When Sb migration by the interstitial mechanism in WC (P-6m2) is calculated with DFT-r2SCAN, the Bader atomic charge of antimony in the transition-state configuration is 0.51 e, the m_Sb at the TS is 0 Bohr magnetons, the V_rel (saddle point) is 26.8 Å3, the closest Sb-C contact in the saddle-point configuration is 2.00 Å and the closest Sb-W contact in the saddle-point configuration is 2.40 Å.